[MACE-MPA-0 (machine-learned potential)] (010) ordered Ga0.75In0.25N surface in No. 8, slab thickness = 5.0 Å: surface energy per unit area = 1.4 J/m2
[revPBE+D3(BJ)] Bi2O2Se in I4/mmm, (101) surface, 11.1 Å film (remark: doubtful: it includes the strain energy of another functional's geometry): surface energy per unit area = 1.1 J/m2
[PET-OMat-S (machine-learned potential)] (10-10) ordered Zr0.5Ti0.5N surface in No. 166, slab thickness = 5.4 Å: surface energy per unit area = 2.4 J/m2
[DFT-LDA] (11-20) ordered ZnS0.5Se0.5 surface in No. 160, slab thickness = 7.8 Å (remark: doubtful: it includes the strain energy of another functional's geometry): surface energy per unit area = 0.6 J/m2
[GGA-PBE] (110) TaTiRu2 surface in No. 123, slab thickness = 8.7 Å (remark: doubtful: it includes the strain energy of another functional's geometry): surface energy per unit area = 2.2 J/m2
[SevenNet-0 (machine-learned potential)] (100) KLaHf2O6 surface in No. 121, slab thickness = 11.4 Å: surface energy per unit area = 1.0 J/m2
[GGA-PBE] BiInAsSb in R3m, (11-20) surface, 8.2 Å film: surface energy per unit area = 0.2 J/m2
[GGA-PBE] CsRbFCl in P4mm, (110) surface, 12.6 Å film: surface energy per unit area = 0.1 J/m2
[GGA-PBEsol] (010) AlTaO4 surface in No. 60, slab thickness = 16.9 Å: surface energy per unit area = 1.4 J/m2
[GGA-PBE] (100) Au3Bi surface in No. 59, slab thickness = 4.6 Å (remark: doubtful: it includes the strain energy of another functional's geometry): surface energy per unit area = 0.6 J/m2
[GGA-PBE] TaNbP2 in Pc, (010) surface, 9.4 Å film (remark: doubtful: it includes the strain energy of another functional's geometry): surface energy per unit area = 2.3 J/m2
[GGA-PBE] PdNiGe in P4/nmm, (001) surface, 12.4 Å film: surface energy per unit area = 1.0 J/m2
[DFT-LDA] GaAlNP in R3m, (11-20) surface, 5.1 Å film (remark: doubtful: it includes the strain energy of another functional's geometry): surface energy per unit area = 1.0 J/m2
[PET-MAD-S 1.6 (machine-learned potential)] (010) Ti2HfCN2 surface in No. 71, slab thickness = 4.4 Å: surface energy per unit area = 1.7 J/m2
[EAM (force field)] (11-20) PtAgCu3 surface in No. 160, slab thickness = 6.8 Å: surface energy per unit area = 1.7 J/m2
[DFT-LDA] NiCu in P-6m2, (11-20) surface, 4.9 Å film (remark: doubtful: it includes the strain energy of another functional's geometry): surface energy per unit area = 2.6 J/m2